Calculated properties

Calculations on Pd at the Au position in AuPtCa$_{2}$ in P4/mmm (1 in 8) with PET-MAD-S 1.6 (machine-learned potential) yield a substitution energy E$_{sub}$ of 0.3 eV.

With DSH, we obtain for RhSrKH$_{6}$ in F$\bar{4}$3m a calculated widest band gap in the vicinity of the Fermi level of 5.796 eV and a calculated occupied-unoccupied gap of 5.796 eV.

With SCAN+rVV10, we obtain for a (11$\bar{2}$0)-oriented surface of Zn$_{2}$Cd$_{3}$SeTe$_{4}$ in R3m (8.8 Å film) a calculated lowest direct bandgap of 1.704 eV.

Calculations on CdCo$_{4}$Si$_{3}$ in R3 with PBEsol+DMFT yield a maximum PM-phase persistent d-shell moment of 0.262 μ_B, a maximum equal-time d-shell moment of 1.353 μ_B and a m*/m$_{band}$ of 1.462.